Simulation summary

| Crystal | System | Method | Remark | Energy cost of desorbing the gaseous product from the surface [eV] |
|---|---|---|---|---|
| α-cristobalite SiO2(101) terminated by 4.9 non-geminal single silanol groups per nm² | reaction O-SiMe2(NMe2)* + MeOH → O-SiMe2(OMe)* + HNMe2 (co-reactant's ligand exchange; following O-H* + SiMe2(NMe2)2 → O-SiMe2(NMe2)* + HNMe2; the grafted Si is bonded to one O of the surface), surface cell area 1.63 nm² | rev-vdW-DF2//r2SCAN+rVV10 | not checked against measurements; includes a rearrangement after desorption; the by-product is still bonded | -0.65 |